DFT results

1. Mo2Fe (Fmmm, No. 69): vdW-DF-C09 magnetization M 0.7 μB/atom
2. VPt2S3Se3 (P3m1, No. 156), cell parameters taken from SnPt2S3Se3: LDA magnetization M 0.1 μB/atom
3. VMoN2 (P4/mmm, No. 123): r²SCAN (remark: doubtful) magnetization M 0.2 μB/atom
4. Al2CoCu (P4/mmm): GGA-PBE magnetization M 0.1 μB/atom
5. Sb3Fe2AlO9 (Cmmm): GGA-PBEsol magnetization M 0.4 μB/atom
6. manganese aluminum boride MAB phase, alternating spin-up and spin-down (001) planes: LDA magnetization M 0.0 μB/atom
7. Pb2FeNbO6 (Pmm2, No. 25), alternating spin-up and spin-down (100) planes: GGA-PBEsol magnetization M 0.0 μB/atom
8. Mg5CuO6 (Cm, No. 8): GGA-PBEsol magnetization M 0.1 μB/atom